amorphous SiO2 surface bearing 4.1 OH groups per nm², butylphosphonic acid adsorbed, surface cell area 1.45 nm², p = 10 Pa by transition-state theory on HSE06-D3(BJ)//r2SCAN+rVV10 (remark: not checked against measurements; one patch of a glass that a learned potential made; the slab has a lower form) -> log10 of the equilibrium fractional coverage by the intact molecule, ignoring reactions (250 °C) -0.8
amorphous Si3N4, surface groups: 4.3 NH2/nm² + 4.3 NH/nm², tricarbonyl(1,3-cyclohexadiene)ruthenium adsorbed on a full inhibitor layer of acetic acid (bound by AcOH + NH2* → C2H3O2* + NH3; 4.3 per nm²), less one molecule per cell,, surface cell area 1.16 nm², p = 10 Pa by transition-state theory on ωB97M-V//r2SCAN+rVV10 (remark: not checked against measurements; one patch of a glass that a learned potential made; the slab has a lower form; with estimated vibrations) -> log10 of the equilibrium fractional coverage by the intact molecule, ignoring reactions (250 °C) -6.4
clean Ru(0001), bis(ethylcyclopentadienyl)ruthenium adsorbed on a full inhibitor layer of pyridine (bound by pyridine → pyridine*; 2.5 per nm²), less one molecule per cell,, surface cell area 1.57 nm², p = 10 Pa by transition-state theory on r2SCAN+rVV10 (remark: not checked against measurements; with estimated vibrations) -> log10 of the equilibrium fractional coverage by the intact molecule, ignoring reactions (250 °C) -3.0